Simulation summary

vacuum-separated Hf0.5Zr0.5O2 (001) slab containing 6 cation planes and constructed from the antipolar orthorhombic structure (space group Pbca), indexed on a 10.0 × 5.2 × 5.1 Å cell, Hf and Zr in alternate planes, with 2 × (O replaced by 2 F) on each face per 53 Å² cell / r2SCAN+rVV10 (remark: not checked against measurements) / mean F–cation distance for F atoms bonded to 1 cation at the surface: 1.92 angstrom / mean net atomic charge from Bader analysis for surface fluorine bound to 1 cation: -0.70 e / avg. bond length of surface F (CN = 2): 2.15 angstrom / mean Bader charge q_B of μ_2-F at the surface: -0.75 e / avg. bond length of surface O (CN = 2): 1.98 angstrom / mean Bader charge q_B of μ_2-O at the surface: -1.26 e